DFT results

With r²SCAN, we obtain for the neutral point defect V<sub>Ni</sub> (site 6 of 7) in IrNi<sub>14</sub>Ga [Amm2] (48-atom supercell) a density of states within about 0.4 eV of the Fermi level of 1.091 states/eV per atom, a spin polarisation near the Fermi level of -64.26 %, a net spin moment of the cell of 29.23 μB and a largest spin moment on one atom of 0.801 μB. Calculations on SnSbTe<sub>3</sub> [P2<sub>1</sub>/m] with HISS yield a density of states within about 0.4 eV of the Fermi level of 0.346 states/eV per atom. With HSE12s, we obtain for the point defect Ga<sub>Al</sub> (site 2 of 3) in La<sub>2</sub>Ag<sub>3</sub>CuAl<sub>4</sub> [P-4m2] (dopant: Ga, 25%) a density of states within about 0.4 eV of the Fermi level of 0.533 states/eV per atom. Calculations on the point defect Na<sub>V</sub> in orthorhombic CaVO<sub>3</sub> [Pnma] (1/8 substitution) with PBEsol (remark: doubtful: the cell isn't fully relaxed) yield a density of states within about 0.4 eV of the Fermi level of 0.294 states/eV per atom.